Calculated properties

HSE06 hybrid DFT run on rhombohedral magnesium yttrium cobalt oxide (MgY2CoO6) (R-3) (remark: doubtful: it includes the strain energy of another functional's geometry) finished: energy of formation = -2.69 eV/atom
r2SCAN meta-GGA run on triclinic molybdenum tungsten osmium telluride (MoWOsTe4) (P-1) finished: energy of formation = -0.23 eV/atom
DFT (PBEsol) run on cubic molybdenum antimonide (Mo3Sb) (Pm-3n) finished: energy of formation = 0.05 eV/atom
PET-OMAD-S (machine-learned potential) run on orthorhombic Nb6TaMo intermetallic (Cmcm) finished: energy of formation = -0.02 eV/atom
DFT-LDA run on monoclinic CuBSSe (Cc) (remark: doubtful: it includes the strain energy of another functional's geometry) finished: energy of formation = -0.30 eV/atom
SevenNet-l3i5 (machine-learned potential) run on orthorhombic CaCoGa4 intermetallic (Pmma) finished: energy of formation = -0.40 eV/atom
PET-OMAD-S (machine-learned potential) run on trigonal Al2GaN2P (P3m1) finished: energy of formation = -0.64 eV/atom
PBEsol+D3(BJ) run on trigonal Rb3Te2Se (P3) (remark: doubtful: it includes the strain energy of another functional's geometry) finished: energy of formation = -0.80 eV/atom
DFT-LDA run on triclinic V4Al5Ga intermetallic (P-1) (remark: doubtful: it includes the strain energy of another functional's geometry) finished: energy of formation = -0.22 eV/atom
r2SCAN+rVV10 run on monoclinic Ge8S3Se3Te2 (Cm), two-dimensional crystal, 1 layer finished: energy of formation = -0.12 eV/atom
vdW-DF-cx run on tetragonal LaIr2In2 intermetallic (I4/mmm) (remark: doubtful: it includes the strain energy of another functional's geometry) finished: energy of formation = -0.36 eV/atom
PET-OMAD-S (machine-learned potential) run on monoclinic beryllium diphosphide (BeP2) (C2/c) finished: energy of formation = -0.34 eV/atom
r2SCAN meta-GGA run on monoclinic Ca4BaTe2Se3 (Cm) finished: energy of formation = -2.13 eV/atom
r2SCAN+SOC run on hexagonal Y2Pt3Cu intermetallic (P6_3/mmc) (remark: doubtful: it includes the strain energy of another functional's geometry) finished: energy of formation = -1.03 eV/atom
DFT (PBEsol) run on trigonal hafnium niobium aluminum carbide (HfNb7Al2C6) (P3m1) finished: energy of formation = -0.67 eV/atom
MACE-MPA-0 (machine-learned potential) run on Ti3CoPd2 (P4/mmm) finished: energy of formation = -0.48 eV/atom